Simulation summary

Task: estimate the DFT-r2SCAN result for Be4Se3O [P-43m] (+1% uniaxial strain along [110]).
Answer: D_calc 4.223 g/cm3, mean nearest-neighbour (NN) spacing 1.947 Å, d_min(Se–first shell) 2.214 Å, d_max from Se to its first coordination shell 2.226 Å and mean lateral strain ε_lat -0.200 %

Task: estimate the Tersoff (force field) result for carborundum [I212121, no. 24] (-0.5% biaxial strain in the (001) plane) (remark: doubtful: it relaxed to a cell whose proportions differ from the given one's by over 8%).
Answer: energy relative to the unstrained structure 0.620 meV per atom and average in-plane stress (tensile positive) -1.783 GPa